DFT results

According to HSE06 on r2SCAN geometries, an O atom (bonded to 1 In and 3 Zn; 3.35 Å from the defect) at interstitial H (charge -1; as H on metal; nearest metals In at 1.9 Å, In at 1.9 Å, Zn at 2.9 Å, Ga at 3.1 Å and Zn at 3.7 Å) in a-InGaZnO4 model prepared by cooling at 270 K/ps (remark: such values missed their lab check; a learned potential made the glass; usually not the lowest form at this charge) has a quadrupole coupling C_Q of ¹⁷O of 2.38 MHz.

According to r2SCAN, an O atom (bonded to 1 In and 3 Zn; 3.64 Å from the defect) at interstitial H (charge -1; as H on metal; nearest metals Zn at 1.7 Å, Zn at 1.7 Å, Zn at 1.8 Å, In at 2.9 Å and Zn at 3.3 Å) in a-In–Ga–Zn–O with cation ratio In:Ga:Zn = 5:1:6 (remark: such values missed their lab check; a learned potential made the glass; usually not the lowest form at this charge; includes a lasting rearrangement of the glass) has a quadrupole coupling C_Q of ¹⁷O of 2.38 MHz and a field-gradient asymmetry η of 0.71.

According to r2SCAN, an O atom (bonded to 1 Ga and 2 Zn; 3.47 Å from the defect) at interstitial H (charge -1; as H on metal; nearest metals Ga at 1.6 Å, In at 2.4 Å, Zn at 2.9 Å, Ga at 2.9 Å and Ga at 3.0 Å) in amorphous In-Ga-Zn oxide (In:Ga:Zn = 1:3:6) (remark: such values missed their lab check; a learned potential made the glass; usually not the lowest form at this charge) has a quadrupole coupling C_Q of ¹⁷O of 4.80 MHz and a field-gradient asymmetry η of 0.38.

According to HSE06 on r2SCAN geometries, an O atom (bonded to 3 In and 1 Zn; 2.83 Å from the defect) at an O vacancy holding one H (charge +1; as H on metal; the missing O was bonded to 4 In; nearest metals In at 2.1 Å, In at 2.1 Å, In at 2.4 Å, In at 2.5 Å and In at 3.6 Å) in amorphous In-Zn mixed oxide with a molar In-to-Zn ratio of 1:1 (remark: such values missed their lab check; a learned potential made the glass) has a quadrupole coupling C_Q of ¹⁷O of 2.10 MHz.

At the HSE06 on r2SCAN geometries level, an O atom (bonded to 4 In; to 3 In without the defect; 3.08 Å from the defect) at interstitial H (charge -1; as a hydroxyl; nearest metals In at 2.3 Å, In at 2.6 Å, In at 2.7 Å, In at 2.8 Å and In at 3.0 Å) in am-In2O3 (remark: such values missed their lab check; a learned potential made the glass; it may ionize in a larger cell; metals trap two of the electrons, and in HSE06 such forms are almost never as stable as charge +1; includes a lasting rearrangement of the glass) shows a quadrupole coupling C_Q of ¹⁷O of 3.93 MHz.

According to HSE06 on r2SCAN geometries, an O atom (bonded to 2 In and 1 Ga at 1.82 to 2.15 Å) (the higher in coupling of 2 such) in amorphous In-Ga mixed oxide with a molar In-to-Ga ratio of 1:1 (sample 1, generated by quenching, no defect introduced) (remark: such values missed their lab check; a learned potential made the glass) has a quadrupole coupling C_Q of ¹⁷O of 5.89 MHz.

At the LAK on r2SCAN geometries level, an O atom (neighbours Ga at 1.85 Å (which has 4 O), Zn at 1.96 Å (4 O), Zn at 2.06 Å (4 O), In at 2.27 Å (6 O); 2.86 Å from the defect) at an O vacancy (charge +2; the missing O was bonded to 1 In, 1 Ga and 2 Zn; nearest metals Zn at 2.4 Å, In at 2.4 Å, Zn at 2.6 Å, Ga at 2.8 Å and Ga at 3.6 Å) in a-In–Ga–Zn–O with cation ratio In:Ga:Zn = 1:1:2 (remark: such values missed their lab check; a learned potential made the glass; includes a lasting rearrangement of the glass) shows a quadrupole coupling C_Q of ¹⁷O of -2.15 MHz and a field-gradient asymmetry η of 0.68.

According to r2SCAN, an O atom (neighbours In at 2.16 Å (which has 5 O), In at 2.17 Å (6 O), In at 2.28 Å (4 O), In at 2.59 Å (5 O); 3.4 Å from the defect) at an O vacancy (charge 0; the missing O was bonded to 2 In and 2 Ga; nearest metals In at 2.1 Å, In at 2.1 Å, Ga at 2.1 Å, Ga at 2.4 Å and In at 3.5 Å) in a-In–Ga–Zn–O with cation ratio In:Ga:Zn = 3:2:1 (remark: such values missed their lab check; a learned potential made the glass) has a quadrupole coupling C_Q of ¹⁷O of 3.84 MHz and a field-gradient asymmetry η of 0.32.